Simulation summary

According to DFT (LDA), vacancy-compensated Sc-doped Hf0.5Zr0.5O2 (monoclinic, P21/c) with 6.25% Sc on cation sites and 1.56% vacancies on O sites (epitaxially strained to the (001) plane of the polar phase at +3% biaxial strain, in its own lowest-energy orientation, single Hf15Zr15Sc2O63 SQS) (remark: not checked against measurements) has an energy referenced to the polar Pca21 film of -111.2 meV per formula unit.
According to DFT (r2SCAN), Pca2₁ Hf0.5Zr0.5O2 with 6.25% La on cation sites, compensated by vacancies on 1.56% of O sites (epitaxially strained to the (111) plane of the polar phase at -2% biaxial strain, in its own lowest-energy orientation, single Hf15Zr15La2O63 SQS) (remark: not checked against measurements) has an energy referenced to the polar Pca21 film of 0.0 meV per formula unit.
At the r2SCAN+rVV10 level, Al:HfO2 in the antipolar Pbca phase, 6.25 cation% Al, with compensating V_O on 1.56% of O sites (epitaxially strained to the (111) plane of the polar phase at -1% biaxial strain, in its own lowest-energy orientation, single Hf30Al2O63 SQS) (remark: not checked against measurements) shows an energy referenced to the polar Pca21 film of -6.4 meV per formula unit.
According to DFT (r2SCAN), m-phase HfO2 (P21/c) with a cerium content of 6.25% of all cations (epitaxially strained to the (001) plane of the polar phase at 0% biaxial strain, in its own lowest-energy orientation, single Hf30Ce2O64 SQS) (remark: not checked against measurements) has an energy referenced to the polar Pca21 film of -37.1 meV per formula unit.
According to HSE06 on r2SCAN+rVV10 geometries, vacancy-compensated Gd-doped ZrO2 (monoclinic, P21/c) with 6.25% Gd on cation sites and 1.56% vacancies on O sites (epitaxially strained to the (111) plane of the polar phase at +2% biaxial strain, in its own lowest-energy orientation, single Zr30Gd2O63 SQS) (remark: not checked against measurements) has an energy referenced to the polar Pca21 film of -3.8 meV per formula unit.
According to DFT (r2SCAN), tetragonal (P42/nmc) ZrO2 with Y on 6.25% of the cation sites and compensating vacancies on 1.56% of the O sites (clamped to the polar phase's (111) plane at 0% biaxial strain, in its own lowest orientation, one quasi-random Zr30Y2O63 cell) (remark: the same calculation in r2SCAN+rVV10 missed its lab check) has an energy referenced to the polar Pca21 film of 5.5 meV per formula unit.
At the DFT (r2SCAN) level, m-phase ZrO2 (P21/c) with a germanium content of 6.25% of all cations (epitaxially strained to the (001) plane of the polar phase at +1% biaxial strain, in its own lowest-energy orientation, single Zr30Ge2O64 SQS) (remark: not checked against measurements) shows an energy referenced to the polar Pca21 film of -45.8 meV per formula unit.
At the DFT (PBEsol) level, tetragonal (P42/nmc) ZrO2:Mg with Mg at a cation-site fraction of 3.12% and compensating V_O at an O-site fraction of 1.56% (epitaxially strained to the (111) plane of the polar phase at +2% biaxial strain, in its own lowest-energy orientation, single Zr31MgO63 SQS) (remark: the same calculation in r2SCAN+rVV10 missed its lab check; the tetragonal cell is distorted, and is tetragonal only on average) shows an energy referenced to the polar Pca21 film of 3.7 meV per formula unit.
At the DFT (LDA) level, Hf0.5Zr0.5O2, tetragonal, S.G. P42/nmc, 6.25% of cation sites occupied by Ce (epitaxially strained to the (111) plane of the polar phase at +1% biaxial strain, in its own lowest-energy orientation, single Hf15Zr15Ce2O64 SQS) (remark: the same calculation in r2SCAN+rVV10 missed its lab check) shows an energy referenced to the polar Pca21 film of 25.3 meV per formula unit.
According to r2SCAN+rVV10, ZrO2 with the monoclinic P21/c crystal structure (epitaxially strained to the (001) plane of the polar phase at -3% biaxial strain, in its own lowest-energy orientation) (remark: not checked against measurements) has an energy referenced to the polar Pca21 film of -27.4 meV per formula unit.
At the DFT (PBEsol) level, vacancy-compensated Sr-doped HfO2 (monoclinic, P21/c) with 3.12% Sr on cation sites and 1.56% vacancies on O sites (epitaxially strained to the (111) plane of the polar phase at +3% biaxial strain, in its own lowest-energy orientation, single Hf31SrO63 SQS) (remark: not checked against measurements) shows an energy referenced to the polar Pca21 film of -49.9 meV per formula unit.
According to r2SCAN+rVV10, germanium-doped Hf0.5Zr0.5O2, antipolar orthorhombic phase (Pbca), dopant concentration 6.25% of cation sites (epitaxially strained to the (001) plane of the polar phase at 0% biaxial strain, in its own lowest-energy orientation, single Hf15Zr15Ge2O64 SQS) (remark: not checked against measurements) has an energy referenced to the polar Pca21 film of 15.9 meV per formula unit.
According to RPA@r2SCAN on r2SCAN+rVV10 geometries, HfO2 with the monoclinic P21/c crystal structure (epitaxially strained to the (001) plane of the polar phase at -2% biaxial strain, in its own lowest-energy orientation) (remark: not checked against measurements) has an energy referenced to the polar Pca21 film of -33.0 meV per formula unit.
According to DFT (LDA), monoclinic (P21/c) Hf0.5Zr0.5O2 with Gd on 6.25% of the cation sites and compensating vacancies on 1.56% of the O sites (clamped to the polar phase's (001) plane at -3% biaxial strain, in its own lowest orientation, one quasi-random Hf15Zr15Gd2O63 cell) (remark: not checked against measurements) has an energy referenced to the polar Pca21 film of -8.6 meV per formula unit.
According to DFT (PBEsol), Ba:HfO2 in the antipolar Pbca phase, 3.12 cation% Ba, with compensating V_O on 1.56% of O sites (epitaxially strained to the (001) plane of the polar phase at -2% biaxial strain, in its own lowest-energy orientation, single Hf31BaO63 SQS) (remark: not checked against measurements) has an energy referenced to the polar Pca21 film of -45.9 meV per formula unit.
According to DFT (r2SCAN), O-deficient antipolar orthorhombic (Pbca) HfO2 with 3.12% of the O sites vacant, uncompensated (clamping: polar-phase (001) plane at 0% biaxial strain, orientation: lowest in energy for this phase, cell: Hf32O62) (remark: not checked against measurements) has an energy referenced to the polar Pca21 film of -15.9 meV per formula unit.